Computed values

Compound	Space group	Case	Method	Remark	Result
Ba$_3$SeO$_6$	C2/m	-	DFT-HSE06	-	calculated minimum direct band gap 4.75 eV; calculated band gap with SOC 4.63 eV; D$_{calc}$ 6.21 g/cc; ΔE vs. competing phases 26 meV/atom
FeAl6	Cmcm	-	DFT-r2SCAN	-	calculated E$_{gap}$ 0.00 eV
orthorhombic LaInO3	Pnma	-	DFT-r2SCAN	-	D$_{calc}$ 7.12 g/cc; ΔE vs. competing phases -31 meV/atom; energy of cohesion 5.77 eV per atom
platinum monogermanide (PtGe)	P6$_3$/mmc	-	DFT-r2SCAN	-	D$_{calc}$ 12.98 g/cc; ΔE vs. competing phases 33 meV/atom; energy of cohesion 5.22 eV per atom; total density of states (TDOS) at E$_F$ 0.41 per eV per atom
Sr3Zr2O7	I4/mmm	-	a calculation of effective masses (r²SCAN on HSE06's structure, without spin-orbit coupling)	-	average effective mass of holes 1.89 mₑ; m$_h$* along the lightest direction 1.25 mₑ; effective hole mass m$_h$* along the direction of largest mass 2.54 mₑ; hole density-of-states effective mass 3.04 mₑ; energy separation to the next band at the valence band maximum 0.30 eV; minimum energy spacing between the highest and second-highest valence bands near the band edge 0.00 eV
YCu$_2$ScTe$_4$ (100)	P2/m	-	the study of adsorption in HSE06+D4 (starting from r²SCAN's structures)	-	ΔE$_{ads}$(CO) at the HSE06-D4 level -0.49 eV
CaMgS2	R-3m	-	DFT-HSE06	-	calculated E$_{gap}$ 3.79 eV
Pd$_4$Au$_3$Al (114)	I4/mmm	-	DFT-r2SCAN	-	specific surface energy 1.27 J/m^2
TaPt$_{12}$In$_3$ (114)	P4/mmm	-	RPBE	-	O adsorption energy (RPBE) -0.43 eV; C adsorption energy (RPBE) 1.89 eV; difference in energy of adsorption (C minus O) at the GGA-RPBE level 2.322 eV
Nd$_3$AgSiS$_7$	P6$_3$	-	DFT-HSE06	4f levels left out	calculated E$_{gap}$ 2.60 eV
Hf$_3$Sn	Cmcm	-	r²SCAN+rVV10	-	volume per atom 21.2 Å³ per atom
ordered CdTe$_{0.25}$Se$_{0.75}$	Pmm2	-	r²SCAN+rVV10	-	compression modulus 51 GPa
LiZnCl3	C2/m	-	r²SCAN+rVV10	-	D$_{calc}$ 2.62 g/cc; ΔE vs. competing phases 50 meV/atom; energy of cohesion 3.11 eV per atom
Sc$_2$CSb (20-23)	P6$_3$/mmc	-	DFT-r2SCAN	-	specific surface energy 1.25 J/m^2
MgCdTe2	P-4m2	Ag on Mg's site	the study of a defect (r²SCAN+rVV10, against HSE06's band edges, with one trapped carrier's self-interaction removed)	-	defect formation energy (DFE) with E$_F$ at the center of the band gap, under defect-favoring growth conditions 0.33 eV
MgCo4P12O36	P1	-	DFT-r2SCAN	-	volume per atom 11.5 Å³ per atom